Computed values

We ran DFT-r2SCAN on a Se substitutional on O (Se$_\text{O}$) in rhombohedral perovskite KNbO$_{3}$ (1 in 21) and found that its substitution energy E$_{sub}$ is 4.85 eV. When Sb substituting for Nb in Ta4NbCN4 in P3m1 (1 in 4) is calculated with DFT-HSE06 (remark: doubtful: it includes the strain energy of another functional's geometry), the substitution energy E$_{sub}$ is 5.46 eV. When substitutional Li (Li$_\text{Fe}$) in bcc Fe in #229 (1 in 32) is calculated with MACE-MPA-0 (machine-learned potential), the substitution energy E$_{sub}$ is 1.01 eV. When As substituting for P (next to 4 In) in In4AlP4Sb in I-4m2 (1 in 12) is calculated with DFT-r2SCAN, the substitution energy E$_{sub}$ is -0.03 eV. When a Se substitutional on S (Se$_\text{S}$) in tetragonal AuAg$_{2}$S$_{2}$ in #139 (1 in 10) is calculated with PET-OMat-S (machine-learned potential) (remark: doubtful: it includes the strain energy of another functional's geometry), the substitution energy E$_{sub}$ is -0.01 eV. We ran DFT (LDA) on a Sb substitutional on P (Sb$_\text{P}$) in rhombohedral ordered ScP$_{0.5}$As$_{0.5}$ in #166 (1 in 13) (remark: doubtful: it includes the strain energy of another functional's geometry) and found that its substitution energy E$_{sub}$ is 1.55 eV. When a Ru substitutional on Ge (Ru$_\text{Ge}$) (next to 3 Co and 6 Ti) in trigonal TiCoGe in #157 (1 in 9) is calculated with DFT (LDA) (remark: doubtful: it includes the strain energy of another functional's geometry), the substitution energy E$_{sub}$ is 2.66 eV. We ran DFT-PBEsol on a Bi substitutional on Zn (Bi$_\text{Zn}$) (site 2 of 3) in monoclinic Zn$_{3}$Mo$_{2}$O$_{9}$ in #11 (1 in 6) and found that its substitution energy E$_{sub}$ is 2.30 eV. When a Si substitutional on C (Si$_\text{C}$) in rhombohedral Ti$_{2}$GaC in #160 (1 in 7) is calculated with r2SCAN+SOC, the substitution energy E$_{sub}$ is 3.37 eV. We ran DFT-HSE06 on vanadium at the niobium position (site 2 of 4) in Nb₄MoCN₄ in P3m1, trigonal (1 out of 16) and found that its substitution energy E$_{sub}$ is 0.32 eV. When a Lu substitutional on Pd (Lu$_\text{Pd}$) in pyrite-type PdN$_{2}$ (1 in 8) is calculated with SCAN (remark: doubtful: it includes the strain energy of another functional's geometry), the substitution energy E$_{sub}$ is -3.52 eV. We ran DFT-PBEsol on Ge substituting for In in a sheet of InS (1 in 18) and found that its substitution energy E$_{sub}$ is 1.43 eV. We ran r2SCAN+D3(BJ)-ATM on Lu substituting for Zr in rock-salt ZrN in Fm-3m (1 in 27) and found that its substitution energy E$_{sub}$ is -0.27 eV. We ran MACE-MPA-0 (machine-learned potential) on a Be substitutional on In (Be$_\text{In}$) in hexagonal InGaO$_{3}$ in #194 (1 in 6) and found that its substitution energy E$_{sub}$ is 0.65 eV. We ran DFT-r2SCAN on an O substitutional on S (O$_\text{S}$) in stannite-type Cu$_{2}$HgGeS$_{4}$ (1 in 16) and found that its substitution energy E$_{sub}$ is -0.59 eV. We ran DFT-PBEsol on a Ti substitutional on Sc (Ti$_\text{Sc}$) in trigonal ScIn$_{2}$N$_{3}$ in #164 (1 in 4) and found that its substitution energy E$_{sub}$ is 1.61 eV. We ran optB88-vdW on Zr substituting for Al in Co2AlSi2 in P-3m1 (1 in 9) (remark: doubtful: it includes the strain energy of another functional's geometry) and found that its substitution energy E$_{sub}$ is 0.83 eV. We ran DFT-PBEsol on a Mg substitutional on Na (Mg$_\text{Na}$) in rhombohedral NaAgF$_{6}$ in #148 (1 in 4) and found that its substitution energy E$_{sub}$ is -3.55 eV. We ran DFT-r2SCAN on Cu substituting for Sn (site 1 of 2) in CdSn3Te4 in P4/mmm (1 in 12) (remark: doubtful: the cells may differ in a second way, such as a distortion that only some of them made, so their differences needn't come from the stated change) and found that its substitution energy E$_{sub}$ is 0.66 eV. We ran DFT (LDA) on a Se substitutional on S (Se$_\text{S}$) (site 4 of 6) in a sheet of Sb$_{3}$AsS$_{6}$ (1 in 18) (remark: doubtful: it includes the strain energy of another functional's geometry) and found that its substitution energy E$_{sub}$ is 0.33 eV. We ran r2SCAN+SOC on As substituting for Pb (9-fold site) in Sr5Pb3F in Fmmm (1 in 12) (remark: doubtful: it includes the strain energy of another functional's geometry) and found that its substitution energy E$_{sub}$ is -1.22 eV. When a Be substitutional on Ge (Be$_\text{Ge}$) (10-fold site) in orthorhombic Nb$_{5}$Ge$_{3}$ in #69 (1 in 12) is calculated with PET-OMAD-S (machine-learned potential), the substitution energy E$_{sub}$ is 1.56 eV. When a Cr substitutional on Fe (Cr$_\text{Fe}$) in hexagonal MnFe in #187 (1 in 18) is calculated with AM05 (remark: doubtful: it includes the strain energy of another functional's geometry), the substitution energy E$_{sub}$ is 0.38 eV. We ran DFT-HSE06 on a Fe substitutional on Al (Fe$_\text{Al}$) (next to 1 Al and 4 Au) in tetragonal Ba$_{2}$Au$_{2}$Al$_{6}$Si$_{3}$ in #107 (1 in 12) and found that its substitution energy E$_{sub}$ is 1.21 eV. We ran PET-MAD-S 1.6 (machine-learned potential) on a Zn substitutional on Al (Zn$_\text{Al}$) in cubic Y$_{3}$Ni$_{6}$Al$_{2}$ in #229 (1 in 8) and found that its substitution energy E$_{sub}$ is 0.55 eV. We ran PET-OMat-S (machine-learned potential) on a Nb substitutional on Ta (Nb$_\text{Ta}$) (site 3 of 4) in trigonal Ta$_{4}$V$_{2}$C$_{3}$ in #156 (1 in 16) and found that its substitution energy E$_{sub}$ is 0.20 eV. We ran DFT-PBEsol on a Ta substitutional on Nb (Ta$_\text{Nb}$) in L10 NbIr (1 in 16) and found that its substitution energy E$_{sub}$ is -0.14 eV. When a Sb substitutional on Ge (Sb$_\text{Ge}$) in tetragonal Hf$_{2}$Ge in #140 (1 in 8) is calculated with DFT-r2SCAN, the substitution energy E$_{sub}$ is 0.83 eV. We ran mBEEF on a Br substitutional on O (Br$_\text{O}$) (site 3 of 3) in thortveitite-type Sc$_{2}$Si$_{2}$O$_{7}$ (1 in 21) (remark: doubtful: it includes the strain energy of another functional's geometry) and found that its substitution energy E$_{sub}$ is 7.09 eV. When a Ga substitutional on Sn (Ga$_\text{Sn}$) in orthorhombic AgBiSnS$_{4}$ in #74 (1 in 4) is calculated with DFT (LDA), the substitution energy E$_{sub}$ is -0.02 eV. We ran DFT-r2SCAN on Al substituting for Ga (12-fold site) in AgGa6 in P4/mmm (1 in 24) and found that its substitution energy E$_{sub}$ is -0.14 eV. When Cl substituting for O (1-fold site) in BaSrS2O8 in P-3m1 (1 in 24) is calculated with rMS-RPBEl (remark: doubtful: it includes the strain energy of another functional's geometry), the substitution energy E$_{sub}$ is 2.80 eV.